## Sb2 Se2 Te1 in R-3m
r2SCAN50 results
theoretical maximum gap around the Fermi energy: 2.441 eV
theoretical gap between the highest occupied and lowest unoccupied levels: 2.441 eV

## Al5 As4 Sb1 in Imm2, Sb_Al^{×} (next to 4 As), 30 atoms/cell
DD-r2SCANH results
remark: doubtful
theoretical maximum gap around the Fermi energy: 0.719 eV

## As1 Fr2 P2 in Fmmm
HSE06 hybrid DFT results
theoretical maximum gap around the Fermi energy: 1.154 eV
theoretical gap between the highest occupied and lowest unoccupied levels: 1.154 eV

## Al1 B1 N2 in P-4m2
r2SCAN0 results
theoretical maximum gap around the Fermi energy: 5.052 eV
theoretical gap between the highest occupied and lowest unoccupied levels: 5.052 eV